First-principles data

CsO2 in C2/m / r2SCAN / energy above the convex hull: 0.0 meV/atom / cohesive energy: 3.08 eV atom⁻¹ / mass density: 3.88 g/cm3; vs experiment: CsO2 (tetragonal, I4/mmm): density = 3.8 g/cm³
Al5Ru6Mo in Immm / r2SCAN (remark: metallic, and in good metals electrons carry most of the heat) / ratio of bulk to shear moduli (K/G): 1.92 / longitudinal sound velocity: 6.83 km/s / transverse acoustic velocity: 3.79 km/s / average acoustic velocity: 4.22 km/s / Debye temperature T_D: 527 K / κ_min: 1.4 W m-1 K-1
Cs2In2Te6O16 in P-1 / r2SCAN / Te 5s PDOS per atom integrated over occupied states: 1.3 / band center ε_5s − E_VBM of occupied Te states: -7.99 eV / Te 5p PDOS per atom integrated over occupied states: 1.9 / band center ε_5p − E_VBM of occupied Te states: -3.94 eV / O 2p PDOS per atom integrated over occupied states: 5.0 / band center ε_2p − E_VBM of occupied O states: -2.28 eV
Rh2CuB in Cmcm / r2SCAN / Re ε_r at 633 nm wavelength: 5.0 / imaginary part of the dielectric function at 633 nm: 23